{"compound": "PtMgLiAs", "space_group": "F4̄3m", "system": "same cell size and shape as LiMgPtSb", "method": "DFT (PBEsol)", "lowest zone-center optical phonon frequency (negative if imaginary) [cm^-1]": -50.74}
{"compound": "WRu3Co2", "space_group": "P-6m2", "method": "DFT (LDA)", "magnetic moment [μ_B/atom]": 0.37}